Calculated properties

According to r2SCAN+rVV10, NaMg2In2Cl7 (C2/m, No. 12) has a formation energy from the elements of -1.73 eV/atom.
At the DFT-r2SCAN level, BaScAsH2 (Cmcm, No. 63) shows a formation energy from the elements of -1.06 eV/atom.
According to r2SCAN+rVV10, vanadium ditelluride (R-3m, No. 166) has a formation energy from the elements of -0.41 eV/atom.
According to DFT-r2SCAN, BaSi(AsO4)2 (C2/m, No. 12) has a formation energy from the elements of -2.15 eV/atom.